DFT results

| Formula | Symmetry | Case | Functional | Relative change in the (0001) interplanar spacing [%] |
|---|---|---|---|---|
| Fe2In3 | P-3m1 | +1% biaxial strain in the (0001) plane | DFT (PBEsol) | -0.357 |
| hexagonal AlCoU | P-62m, hexagonal | (0001) in-plane biaxial strain of +0.75% | DFT (PBEsol) | -0.701 |
| trigonal Hf₂CN₄ | P-3m1, trigonal | (0001) in-plane biaxial strain of +1% | HSE06 hybrid DFT | -0.650 |
| 2H-cuprous chromite | - | (0001) in-plane biaxial strain of -0.75% | DFT (PBEsol) | 0.442 |
| trigonal Mo₄S₃SeTe₄ | P3m1, trigonal | (0001) in-plane biaxial strain of +3% | rev-vdW-DF2 | -1.600 |
| trigonal SbS | P-3m1, trigonal | (0001) in-plane biaxial strain of -0.5% | r²SCAN+D3(BJ) | 0.829 |
| rhombohedral Cu₂Pd₄YSi | R-3m, rhombohedral | (0001) in-plane biaxial strain of +0.75% | r2SCAN meta-GGA | -0.869 |
| trigonal AlNiTlF₆ | P312, trigonal | (0001) in-plane biaxial strain of +2.4% | HSE06 hybrid DFT | -2.299 |
| trigonal manganese disulfide | P-3m1, trigonal | (0001) in-plane biaxial strain of +3.6% | rev-vdW-DF2 | -2.800 |
| trigonal Zn₂MgO₃ | P-3m1, trigonal | (0001) in-plane biaxial strain of +0.8% | HSE06 hybrid DFT | -0.500 |
| rhombohedral InCuSi₂O₆ | R3, rhombohedral | (0001) in-plane biaxial strain of +1% | HSE06 hybrid DFT | -0.668 |
| Pd4CuIn5 | P3m1 | -1% biaxial strain in the (0001) plane | r2SCAN meta-GGA | 1.123 |
| TiBi2FeO6 | R-3 | +1.5% biaxial strain in the (0001) plane | r2SCAN meta-GGA | -0.789 |
| V3Cr3Ge2 | R32 | -1.6% biaxial strain in the (0001) plane | r2SCAN meta-GGA | 1.280 |
| TiSn2NbSe8 | P3m1 | -3% biaxial strain in the (0001) plane | r²SCAN+D3(BJ) | 1.785 |
| hexagonal barium aluminate | P6₃22, hexagonal | (0001) in-plane biaxial strain of -2.4% | HSE06 hybrid DFT | 1.095 |